When V_Si near the SiO2/4H-SiC(1-100) interface (interface 2, 2.1 Å deep in SiC (4H polytype), site with C coordination number 4) is calculated with HISS (remark: one site in one model; the defect moves or rebonds away from this site; includes a wider rearrangement of the stack; the same calculation in HSE06 missed its lab check), the +2/+1 CTL referenced to the 4H-SiC VBM is 1.35 eV, the +1/0 CTL referenced to the 4H-SiC VBM is 2.95 eV and the 0/-2 CTL referenced to the 4H-SiC VBM is 3.23 eV.